Computed values

Ti2AlN (space group P63/mmc), MAX-phase structure, in tension along [0001], other stresses relaxed
functional: r2SCAN
stiffness of the softest long-wavelength acoustic wave (at 17.5% tensile strain): 44.6 GPa

Co (space group P63/mmc, #194), [0001] tensile test at a constant confining pressure of 8 GPa, other stresses relaxed, stress and strain measured from the hydrostatically compressed state
functional: PBEsol
remark: past the first instability in PBEsol
stiffness of the softest long-wavelength acoustic wave (at 12.5% tensile strain): 36.3 GPa
stiffness of the softest long-wavelength acoustic wave (at 20% tensile strain): -2.9 GPa

Al3Sc (space group Pm-3m, #221), L12 phase, under P = −2 GPa, tensile loading along [100], remaining stress components relaxed, stress and strain referred to the hydrostatic state
functional: r2SCAN
stiffness of the softest long-wavelength acoustic wave (at 10% tensile strain): 11.2 GPa

SiC (space group F-43m, #216), isotropic in-plane tensile strain, (110) orientation, out-of-plane lattice spacing optimized
functional: r2SCAN
stiffness of the softest long-wavelength acoustic wave (at 14% biaxial strain): 44.4 GPa

V2AlC (space group P63/mmc, #194), MAX phase, [2-1-10] shear in the (0001) plane with the other five stress components relaxed
functional: r2SCAN
stiffness of the softest long-wavelength acoustic wave (at 12.2% shear strain): 52.2 GPa

Mo3Al (space group Pm-3n, #223), Cr3Si-type phase, stretched in the [111] direction under uniaxial stress conditions
functional: r2SCAN
stiffness of the softest long-wavelength acoustic wave (at 20% tensile strain): 21.9 GPa

BN (space group P63mc, #186), WZ, [2-1-10] tension, other σ_ij = 0
functional: r2SCAN
remark: past the first instability in r2SCAN
stiffness of the softest long-wavelength acoustic wave (at 17.5% tensile strain): -563.4 GPa

VAl3 (space group I4/mmm), D022 structure, in tension along [100], other stresses relaxed
functional: r2SCAN
remark: run without spin, though a magnetic state lies lower at the highest stress; past the first instability in r2SCAN
stiffness of the softest long-wavelength acoustic wave (at 13.8% tensile strain): 20.7 GPa

RuAl (space group Pm-3m, #221), under uniaxial tension along [210], all other stress components relaxed
functional: r2SCAN
stiffness of the softest long-wavelength acoustic wave (at 10% tensile strain): 65.6 GPa
stiffness of the softest long-wavelength acoustic wave (at 15% tensile strain): 44.4 GPa

ZrB2 (space group P6/mmm, #191), AlB2-type phase, stretched in the [2-1-10] direction under uniaxial stress conditions
functional: r2SCAN
stiffness of the softest long-wavelength acoustic wave (at 7.5% tensile strain): 144.2 GPa
stiffness of the softest long-wavelength acoustic wave (at 10% tensile strain): 56.5 GPa

PtCoO2 (space group R-3m, #166), delafossite structure, in shear on (0001) along [0-110], other stresses relaxed
functional: r2SCAN
remark: run without spin, though a magnetic state lies lower at the highest stress
stiffness of the softest long-wavelength acoustic wave (at 35% shear strain): 35.3 GPa

TiB2 (space group P6/mmm, #191), AlB2-type phase, stretched in the [0001] direction under uniaxial stress conditions
functional: r2SCAN
remark: past the first instability in r2SCAN
stiffness of the softest long-wavelength acoustic wave (at 27.5% tensile strain): 47.5 GPa

InAs (space group F-43m, #216), isotropic in-plane tensile strain, (100) orientation, out-of-plane lattice spacing optimized
functional: r2SCAN
stiffness of the softest long-wavelength acoustic wave (at 18% biaxial strain): 3.8 GPa

Pd2Al3 (space group P-3m1, #164), D5₁₃ lattice, pulled along [10-10], other five stress components held at zero
functional: r2SCAN
stiffness of the softest long-wavelength acoustic wave (at 15% tensile strain): 12.0 GPa

BeO (space group P63mc, #186), WZ, [2-1-10] tension, other σ_ij = 0
functional: r2SCAN
stiffness of the softest long-wavelength acoustic wave (at 15% tensile strain): 69.7 GPa
stiffness of the softest long-wavelength acoustic wave (at 20% tensile strain): 35.3 GPa

SnS2 (space group P-3m1), 1T polytype, in tension along [0001], other stresses relaxed
functional: r²SCAN+rVV10
stiffness of the softest long-wavelength acoustic wave (at 8.8% tensile strain): 1.7 GPa

NbSi2 (space group P6222), C40 structure, in tension along [2-1-10], other stresses relaxed
functional: r2SCAN
stiffness of the softest long-wavelength acoustic wave (at 15% tensile strain): 35.0 GPa

RuSi (space group Pm-3m, #221), constant hydrostatic P = −2 GPa, (110)[001] shear, other σ_ij relaxed, stress and strain referenced to the state under P alone
functional: r2SCAN
remark: past the first instability in r2SCAN
stiffness of the softest long-wavelength acoustic wave (at 14% shear strain): 60.1 GPa
stiffness of the softest long-wavelength acoustic wave (at 21% shear strain): 29.6 GPa

TiAl (space group P4/mmm, #123), L1_0 structure, equibiaxial tension in the (001) plane, stress-free along the normal
functional: r2SCAN
remark: run without spin, though a magnetic state lies lower at the highest stress; past the first instability in r2SCAN
stiffness of the softest long-wavelength acoustic wave (at 8% biaxial strain): 10.3 GPa

BAs (space group F-43m, #216), uniaxial tension along [111] superimposed on a constant hydrostatic tensile stress of 2 GPa, other stress components relaxed, stress and strain relative to the hydrostatic state
functional: r2SCAN
stiffness of the softest long-wavelength acoustic wave (at 12.5% tensile strain): 51.0 GPa